Q: What does r2SCAN+U+rVV10 give for RbSnVCl<sub>6</sub> (P312)?
A: The modulus of the chlorine nuclear quadrupole coupling e²Qq/h is 15.8 MHz and the highest ν<sub>NQR</sub>(Cl) is 8.60 MHz.

Q: What does r2SCAN+U give for ZnCoTe<sub>3</sub>O<sub>8</sub> (C2)?
A: The modulus of the cobalt nuclear quadrupole coupling e²Qq/h is 70.9 MHz and the highest ν<sub>NQR</sub>(Co) is 14.6 MHz.

Task: estimate the r2SCAN+rVV10 result for SrLa2Se4 (I-42d).
Answer: modulus of the lanthanum nuclear quadrupole coupling e²Qq/h 31.1 MHz, highest ν<sub>NQR</sub>(La) 6.47 MHz, main component V<sub>zz</sub> of the EFG tensor at Se -3.26 ×10²¹ V/m² and asymmetry parameter of the electric field gradient at Se 0.74

Q: What does r2SCAN give for Nb2PdPt (Cmmm)?
A: The modulus of the palladium nuclear quadrupole coupling e²Qq/h is 39.7 MHz and the highest ν<sub>NQR</sub>(Pd) is 11.6 MHz.

Q: What does r2SCAN give for TiCrSi (P-62m)?
A: The modulus of the chromium nuclear quadrupole coupling e²Qq/h is 13.4 MHz and the highest ν<sub>NQR</sub>(Cr) is 6.71 MHz.

Task: estimate the r2SCAN+rVV10 result for Tl<sub>3</sub>ScSb<sub>2</sub>S<sub>6</sub> (C2/m).
Answer: modulus of the antimony nuclear quadrupole coupling e²Qq/h 5.88 MHz and highest ν<sub>NQR</sub>(Sb) 1.72 MHz

Q: What does r2SCAN+rVV10 give for AgPb2HCl6 (P21/c)?
A: The modulus of the hydrogen nuclear quadrupole coupling e²Qq/h is 0.037 MHz and the highest ν<sub>NQR</sub>(H) is 0.030 MHz.

Q: What does r2SCAN give for NiAuAs2 (P-3m1)?
A: The modulus of the arsenic nuclear quadrupole coupling e²Qq/h is 28.1 MHz and the highest ν<sub>NQR</sub>(As) is 14.1 MHz.

Task: estimate the r2SCAN result for ZnMnSe<sub>2</sub> (P3m1).
Answer: modulus of the manganese nuclear quadrupole coupling e²Qq/h 2.48 MHz and highest ν<sub>NQR</sub>(Mn) 0.690 MHz

Task: estimate the r2SCAN result for Sr<sub>3</sub>ZnRu<sub>2</sub>O<sub>9</sub> (P-3m1).
Answer: modulus of the ruthenium nuclear quadrupole coupling e²Qq/h 4.93 MHz and highest ν<sub>NQR</sub>(Ru) 1.48 MHz

Q: What does r2SCAN give for Sr2CaPd4Sn3 (P-4m2)?
A: The modulus of the calcium nuclear quadrupole coupling e²Qq/h is 3.38 MHz and the highest ν<sub>NQR</sub>(Ca) is 0.725 MHz.

Q: What does r2SCAN+rVV10 give for Al(NH<sub>3</sub>)<sub>2</sub>Br<sub>3</sub> (C2/m)?
A: The modulus of the nitrogen nuclear quadrupole coupling e²Qq/h is 2.02 MHz and the highest ν<sub>NQR</sub>(N) is 1.55 MHz.

Q: What does r2SCAN+rVV10 give for C<sub>14</sub>H<sub>10</sub>BrNO<sub>2</sub> (P-1)?
A: The modulus of the bromine nuclear quadrupole coupling e²Qq/h is 574 MHz and the highest ν<sub>NQR</sub>(Br) is 287 MHz.

Task: estimate the r2SCAN+rVV10 result for NaGaThCl<sub>6</sub> (P4<sub>2</sub>nm).
Answer: modulus of the gallium nuclear quadrupole coupling e²Qq/h 2.94 MHz, highest ν<sub>NQR</sub>(Ga) 1.55 MHz, main component V<sub>zz</sub> of the EFG tensor at Th -10.8 ×10²¹ V/m², asymmetry parameter of the electric field gradient at Th 0.98, modulus of the thorium nuclear quadrupole coupling e²Qq/h 816 MHz and highest ν<sub>NQR</sub>(Th) 216 MHz

Task: estimate the r2SCAN+rVV10 result for RhSeBr (C2/m).
Answer: modulus of the bromine nuclear quadrupole coupling e²Qq/h 78.7 MHz and highest ν<sub>NQR</sub>(Br) 40.8 MHz

Task: estimate the r2SCAN result for ScZnIn<sub>2</sub> (Ama2).
Answer: modulus of the zinc nuclear quadrupole coupling e²Qq/h 5.12 MHz and highest ν<sub>NQR</sub>(Zn) 1.38 MHz

Q: What does r2SCAN give for SrRu<sub>2</sub>Si<sub>2</sub> (Fddd)?
A: The modulus of the ruthenium nuclear quadrupole coupling e²Qq/h is 94.2 MHz, the highest ν<sub>NQR</sub>(Ru) is 28.2 MHz, the main component V<sub>zz</sub> of the EFG tensor at Si is 5.78 ×10²¹ V/m² and the asymmetry parameter of the electric field gradient at Si is 0.79.

Task: estimate the r2SCAN result for CaMgZn (P4/nmm).
Answer: modulus of the magnesium nuclear quadrupole coupling e²Qq/h 0.665 MHz, highest ν<sub>NQR</sub>(Mg) 0.199 MHz, main component V<sub>zz</sub> of the EFG tensor at Zn -0.49 ×10²¹ V/m², asymmetry parameter of the electric field gradient at Zn 0.00, modulus of the zinc nuclear quadrupole coupling e²Qq/h 1.46 MHz and highest ν<sub>NQR</sub>(Zn) 0.438 MHz

Task: estimate the r2SCAN result for BaSrAgGe<sub>3</sub> (Fmmm).
Answer: modulus of the strontium nuclear quadrupole coupling e²Qq/h 1.82 MHz, highest ν<sub>NQR</sub>(Sr) 0.298 MHz, main component V<sub>zz</sub> of the EFG tensor at Ag 13.1 ×10²¹ V/m² and asymmetry parameter of the electric field gradient at Ag 0.14

Q: What does r2SCAN give for RbMnAtO<sub>6</sub> (P312)?
A: The modulus of the oxygen nuclear quadrupole coupling e²Qq/h is 7.67 MHz and the highest ν<sub>NQR</sub>(O) is 2.13 MHz.

Q: What does r2SCAN give for SrMg<sub>2</sub>AuSi (I4mm)?
A: The modulus of the magnesium nuclear quadrupole coupling e²Qq/h is 1.43 MHz, the highest ν<sub>NQR</sub>(Mg) is 0.381 MHz, the main component V<sub>zz</sub> of the EFG tensor at Si is 2.06 ×10²¹ V/m² and the asymmetry parameter of the electric field gradient at Si is 0.00.

Task: estimate the r2SCAN+rVV10 result for ordered AlSb<sub>0.5</sub>As<sub>0.5</sub> (P-4m2).
Answer: modulus of the antimony nuclear quadrupole coupling e²Qq/h 52.6 MHz, highest ν<sub>NQR</sub>(Sb) 15.8 MHz, main component V<sub>zz</sub> of the EFG tensor at As -2.72 ×10²¹ V/m², asymmetry parameter of the electric field gradient at As 0.00, modulus of the arsenic nuclear quadrupole coupling e²Qq/h 20.5 MHz and highest ν<sub>NQR</sub>(As) 10.2 MHz

Q: What does r2SCAN+U give for Ra<sub>3</sub>CoNb<sub>2</sub>O<sub>9</sub> (P-3m1)?
A: The modulus of the niobium nuclear quadrupole coupling e²Qq/h is 7.06 MHz and the highest ν<sub>NQR</sub>(Nb) is 1.17 MHz.

Task: estimate the r2SCAN result for ScPt2Zn (I4/mmm).
Answer: modulus of the zinc nuclear quadrupole coupling e²Qq/h 5.33 MHz and highest ν<sub>NQR</sub>(Zn) 1.60 MHz

Q: What does r2SCAN+rVV10 give for SrBiS<sub>2</sub>F (P4/nmm)?
A: The modulus of the bismuth nuclear quadrupole coupling e²Qq/h is 634 MHz, the highest ν<sub>NQR</sub>(Bi) is 106 MHz, the main component V<sub>zz</sub> of the EFG tensor at F is 0.79 ×10²¹ V/m² and the asymmetry parameter of the electric field gradient at F is 0.00.

Task: estimate the r2SCAN+rVV10 result for Ba<sub>4</sub>As<sub>2</sub>S (Fd-3m).
Answer: modulus of the arsenic nuclear quadrupole coupling e²Qq/h 45.1 MHz, highest ν<sub>NQR</sub>(As) 22.6 MHz and main component V<sub>zz</sub> of the EFG tensor at S 0.00 ×10²¹ V/m²

Task: estimate the r2SCAN result for Ba<sub>2</sub>Ag<sub>4</sub>ZnIn<sub>3</sub> (P-4m2).
Answer: modulus of the zinc nuclear quadrupole coupling e²Qq/h 13.2 MHz and highest ν<sub>NQR</sub>(Zn) 3.97 MHz

Q: What does r2SCAN give for V2MnFeIr2Al2 (P-4m2)?
A: The modulus of the aluminum nuclear quadrupole coupling e²Qq/h is 0.667 MHz and the highest ν<sub>NQR</sub>(Al) is 0.183 MHz.

Q: What does r2SCAN give for Ba<sub>2</sub>Pt<sub>2</sub>Zn (Fdd2)?
A: The modulus of the zinc nuclear quadrupole coupling e²Qq/h is 21.0 MHz and the highest ν<sub>NQR</sub>(Zn) is 6.29 MHz.

Task: estimate the r2SCAN+U result for LiAg3Mn2O6 (C2/m).
Answer: modulus of the manganese nuclear quadrupole coupling e²Qq/h 15.3 MHz and highest ν<sub>NQR</sub>(Mn) 4.58 MHz

Q: What does r2SCAN give for LaMgGe<sub>2</sub> (I4<sub>1</sub>/amd)?
A: The modulus of the magnesium nuclear quadrupole coupling e²Qq/h is 1.14 MHz and the highest ν<sub>NQR</sub>(Mg) is 0.314 MHz.

Q: What does r2SCAN give for Ba3CaTa2O9 (P-3m1)?
A: The modulus of the tantalum nuclear quadrupole coupling e²Qq/h is 364 MHz and the highest ν<sub>NQR</sub>(Ta) is 78.0 MHz.